Computed values

| Crystal | Symmetry | Case | Method | Result |
|---|---|---|---|---|
| alpha-cristobalite germania | - | substitutional Rh impurity at the Ge site, substitution level 1/8 | r²SCAN | a-axis length 4.763 angstrom; unit-cell parameter c 7.521 angstrom; average of the 4 shortest interatomic distances from the doping site 1.902 angstrom; ΔV/V (per-atom volumes) -3.457 % |
| La3AuZn2(110) slab | P4/mmm | 5.3-Å-thick slab | HISS | electron work function 2.86 eV |